Computed values

## gamma-InSe (R3m), N on Se's site, on the 3a site with 3 In neighbours at a mean 2.65 Å
r²SCAN+rVV10 results
number of unpaired electrons in the 0 charge state: 1
number of unpaired electrons in the -1 charge state: 0.0
μ_N in the PAW sphere at defect charge state q = 0: 0.29 Bohr magnetons